DFT results

double perovskite Ba2YSbO6 (Fm-3m) by mBJ → strong optical absorption onset E_onset at 10 μm⁻¹ 6.218 eV, reflectance R at λ = 589 nm 9.884 %, 589 nm refractive index 1.917, imaginary refractive index (589 nm) 0.000, 193 nm refractive index 2.714, imaginary refractive index (193 nm) 0.290
Zn8S5Se2Te (P3m1) by PBEsol → strong optical absorption onset E_onset at 10 μm⁻¹ 3.010 eV, reflectance R at λ = 589 nm 24.43 %, 589 nm refractive index 2.948, imaginary refractive index (589 nm) 0.138, 193 nm refractive index 1.985, imaginary refractive index (193 nm) 2.253
Lu2MoWN6 (R3) by r²SCAN+rVV10 → strong optical absorption onset E_onset at 10 μm⁻¹ 1.931 eV, reflectance R at λ = 589 nm 42.51 %, 589 nm refractive index 4.518, imaginary refractive index (589 nm) 0.992, 193 nm refractive index 2.254, imaginary refractive index (193 nm) 1.565
Ca2GeS3 (C2/c) by HSE06 → strong optical absorption onset E_onset at 10 μm⁻¹ 3.085 eV, reflectance R at λ = 589 nm 22.34 %, 589 nm refractive index 2.792, imaginary refractive index (589 nm) 0.000, 193 nm refractive index 1.388, imaginary refractive index (193 nm) 2.047